DFT results

crystal & symmetry & theory & remark & result \\
\hline
B3N2As & P3m1 & MACE-MPA-0 (machine-learned potential) & - & lowest optical phonon frequency at Γ (imaginary shown as negative) 198.8 cm-1 \\
ordered Co2NiAl0.5In2.5 & I4/mmm & DFT-r2SCAN & doubtful: the cell and its end members may not have kept one structure & energy of mixing ΔE_mix (reference states: Co2NiAl3 and Co2NiIn3, both in space group P4/mmm) 73.05 meV/atom \\
CdBeZn2S4 & R3m & DFT (LDA) & - & calculated minimum direct band gap 1.767 eV \\
La8AgAuAl2 & I4/mmm & DFT-PBEsol & - & electronic DOS in a window of about ±0.4 eV centered on the Fermi energy 1.010 states/eV per atom; GH 18.33 GPa; modulus of elasticity (Hill average) 47.37 GPa; Poisson's ratio (Voigt–Reuss–Hill average) 0.292; longitudinal acoustic velocity (polycrystalline average) 2.935 km/s; shear sound speed (polycrystalline) 1.590 km/s \\